Computed values

[rigid-ion Morse (force field)] ZrTi3O8 in P-4m2, -1.5% uniaxial strain along [110]: energy relative to the unstrained structure = 1.867 meV per atom, uniaxial normal stress (compression negative) = -3.266 GPa
[PBE] barium calcium lead oxide BaCa2PbO in P4/mmm, +0.5% isotropic strain within the (100) plane: energy relative to the unstrained structure = 0.241 meV per atom, mean in-plane stress σ_∥ (positive = tensile) = 0.359 GPa
[PET-OMat-S (machine-learned potential)] double perovskite Ba2CaIrO6, +1.6% uniaxial strain parallel to [001] (remark: not the ground state): energy relative to the unstrained structure = 2.146 meV per atom, uniaxial normal stress (compression negative) = 2.760 GPa
[PBEsol] AlBN2 in R3m, -1% biaxial strain in the (0001) plane: energy relative to the unstrained structure = 3.162 meV per atom, mean in-plane stress σ_∥ (positive = tensile) = -6.053 GPa
[PET-OMat-S+D3(BJ) (machine-learned potential)] CdI2-type HfS2, -2% isotropic strain within the (0001) plane: energy relative to the unstrained structure = 9.937 meV per atom, mean in-plane stress σ_∥ (positive = tensile) = -3.861 GPa
[PBE] strontium aluminum tantalum oxide Sr2AlTaO6 in P4/mmm, [001], [100] shear strain component = +2.4%: energy relative to the unstrained structure = 2.436 meV per atom, τ_shear = 2.621 GPa
[LDA] Bi2 Sb2 Se3 Te3, free-standing 2D crystal, under an in-plane biaxial strain of +1.6%: energy relative to the unstrained structure = 3.944 meV per atom, avg. in-plane σ_2D (tension > 0) = 1.281 N/m
[PET-MAD-S 1.6+D3(BJ) (machine-learned potential)] Hf1 S3 Se3 Zr2 in P3m1, -4.5% uniaxial strain parallel to [11-20]: energy relative to the unstrained structure = 19.45 meV per atom, uniaxial normal stress (compression negative) = -5.863 GPa
[PET-OMat-S (machine-learned potential)] lithium scandium fluoride LiScF4 in R-3m, [0001], [1-100] shear strain component = +1.5%: energy relative to the unstrained structure = 0.215 meV per atom, τ_shear = 0.433 GPa
[GFN1-xTB (tight binding)] rock-salt TiN, +3% isotropic strain within the (110) plane: energy relative to the unstrained structure = 20.56 meV per atom, mean in-plane stress σ_∥ (positive = tensile) = 10.81 GPa
[LAK] W-Mo compound WMo in Cmmm, -0.75% isotropic strain within the (010) plane (remark: doubtful): energy relative to the unstrained structure = 2.991 meV per atom
[rev-vdW-DF2] B1 N1 in P-6m2, -1.6% isotropic strain within the (0001) plane: energy relative to the unstrained structure = 16.31 meV per atom, mean in-plane stress σ_∥ (positive = tensile) = -18.87 GPa
[PBE] SrCaZrTiO6 in P4/n, +2.4% uniaxial strain along [110]: energy relative to the unstrained structure = 4.951 meV per atom, uniaxial normal stress (compression negative) = 5.257 GPa
[PET-OMAD-S (machine-learned potential)] CoPdSbAs in Pmm2, -1.2% biaxial strain in the (001) plane: energy relative to the unstrained structure = 2.441 meV per atom, mean in-plane stress σ_∥ (positive = tensile) = -1.970 GPa
[LDA] Ag1 As1 Cl1 In1 in P3m1, +1% isotropic strain within the (0001) plane: energy relative to the unstrained structure = 1.437 meV per atom, mean in-plane stress σ_∥ (positive = tensile) = 0.860 GPa
[MACE-MPA-0 (machine-learned potential)] CoNi3Si8 in Pm-3m, +1.5% biaxial strain in the (001) plane, other dimensions held: energy relative to the unstrained structure = 6.659 meV per atom, mean in-plane stress σ_∥ (positive = tensile) = 5.072 GPa